| formula | system | method | remark | net spin moment [μB/atom] |
|---|---|---|---|---|
| austenite (Fe) | (001) slab, 3.5-Å-thick slab | GGA-PBE | not the ground state | 2.8 |